First-principles data

crystal	space group	case	theory	remark	DOS near E_F (about ±0.4 eV) [states/eV per atom]
S3SeZr2	P3m1	phosphorus replacing sulfur (P_S) (site 2 of 3), 1 in every 12 substituted	r²SCAN+rVV10	doubtful	0.263